1. uncovered (111) face of iridium, surface Ir atom (bonded to 9 Ir, and to F of the adsorbate; level with the adsorbate-free surface's top heavy atom; one of 3 alike) beside intact adsorbed MoF6, coverage 0.98 per nm²: r²SCAN ΔSCF on r²SCAN+rVV10 geometries (remark: its lab check passed, but had no case like this; partly dissociated, with a bond stretched by over 18%) Ir 4f7/2 core-level binding energy relative to E<sub>F</sub> (calibrated against one experimental peak) 60.70 eV, Ir 4f7/2 BE shift from the substrate signal -0.11 eV, Ir 4f7/2 initial-state shift vs. the substrate line -0.13 eV, final-state (screening) contribution to the Ir 4f7/2 binding energy shift from the substrate line 0.02 eV